First-principles data

With DFT-PBEsol, we obtain for Co(V) in A15 PtV3 (1/24 substitution) an energy of substitution of 0.4 eV.